Calculated properties

crystal  space group  case  method  remark  result
gas-phase reaction Al(CH3)(NH2)2 + NH3 → Al(NH2)3 + CH4  -  -  transition-state theory with Eckart tunneling on PBE0-D3(BJ)//ωB97X-D3(BJ)  the same calculation in ωB97M-V missed its lab check on rates  log₁₀ of the rate coefficient in cm³ molecule⁻¹ s⁻¹ at 100 °C in the high-pressure limit -18.4; log₁₀ of the rate coefficient in cm³ molecule⁻¹ s⁻¹ at 200 °C in the high-pressure limit -17.4; log₁₀ of the rate coefficient in cm³ molecule⁻¹ s⁻¹ at 300 °C in the high-pressure limit -16.6; log₁₀ of the rate coefficient in cm³ molecule⁻¹ s⁻¹ at 400 °C in the high-pressure limit -16.1
amorphous InGaZnO4 of low density (5.53 g/cm³)  -  mean spectrum of 8 random O atoms, defect-free, quenched sample 6, 1 eV broadening, energy scale calibrated to ZnO's measured peak  LAK with a full core hole on r2SCAN geometries  such values missed their lab check; a learned potential made the glass  O K-edge absorption threshold (taken at a cross-section of 0.25 Mb) 532.04 eV; O K-edge XAS centroid (528–548 eV) 538.57 eV; O K-edge XAS peak position (only peak) 535.2 eV
gaseous RuH(cymene)(PH2)  -  cymene: p-cymene  ωB97X-D3(BJ)  -  dipole moment 3.28 D
H-saturated Si0.5Ge0.5(100)-(2×1) with one H per dimerized surface atom  -  band of the Ge-H stretch of GeH bonded to three Si (one mode per cell) at the reacting site after the step Si-H* + Hf(NEtMe)4 → Si-Hf(NEtMe)3* + HNEtMe, 1.2 nm² cell  rev-vdW-DF2  one random arrangement of the alloy; the product may have lower forms  ν̃_harm 1956 cm^-1
clean (110) surface of molybdenum  -  C atom (in C4H12N2Ti; bonded to 3 H and N; C-N 1.44 Å) of the adsorbed product of the step Ti(NMe2)3* → Ti(NMe2)2* + NMe2* (earlier: Ti(NMe2)4 dissociates at its bond to NMe2), coverage 0.89 per nm²  RPBE ΔSCF on r2SCAN+rVV10 geometries  not checked against measurements; the product may have lower forms; the hole is probably overscreened in this small cell  core-level C 1s binding-energy shift (relative to C bonded to 3 H and N in gaseous Ti(NMe2)4, a mean over 8 such atoms, after adding the adsorbate-free surface's work function) -0.70 eV
SiH2Cl2(ads) → SiHCl2(ads) + H(ads) on Si-terminated tetragonal WSi2(112), N(CH3)2-precovered at 4.0 nm⁻²  -  1.24 nm² cell  harmonic transition-state theory on rev-vdW-DF2  this method missed its lab check on clean surfaces' barriers; the barrier may be too high, as the path starts above the reactants' lowest state  lg(k_fwd/s⁻¹) at 200 °C 2.3; lg(k_fwd/s⁻¹) at 300 °C 3.8; lg(k_fwd/s⁻¹) at 400 °C 4.9; log10 kb (s⁻¹ per site, unit coverages) at 300 °C -0.1; log10 of the reactive sticking probability at 300 °C, assuming no blocking by the layer -9.6
amorphous InGaO_x (In/Ga = 1/5)  -  Ga atom (bonded to 5 O; to 4 O without the defect; 3.12 Å from the defect) at an O vacancy (charge +2; the missing O was bonded to 3 Ga; nearest metals Ga at 1.6 Å, Ga at 2.4 Å, Ga at 3.1 Å, In at 3.3 Å and Ga at 3.6 Å)  HSE06 on r2SCAN geometries  such values missed their lab check; a learned potential made the glass; includes a lasting rearrangement of the glass  ⁷¹Ga QCC (C_Q) -26.0 MHz
MgO  Fm-3m  Sc on Mg's site next to Sc on Mg's site, charge 0, spin 1, about D2h symmetry, nucleus: Sc with 6 O at 2.17 to 2.25 Å, part of the defect and with the most spin, mean of 2 alike  r2SCAN on HSE06 geometries  -  net spin within the atom's Voronoi cell 0.752 electrons